MgCdSi2P4 [I-4], +1.2% equibiaxial strain in (001)
functional: HISS
computed VBM–CBM gap: 2.26 eV

IrRhCdAl [F-43m]
functional: PET-OMat-S (machine-learned potential)
remark: without LO-TO splitting
highest optical phonon frequency at Γ: 243 cm^-1

Li3LuBr6 [R3]
functional: r2SCAN
atomic volume: 25.6 Å³ per atom

Ca3Mg4Ag2La3 [Imm2]
functional: PET-OMAD-S (machine-learned potential)
bulk elastic modulus: 35 GPa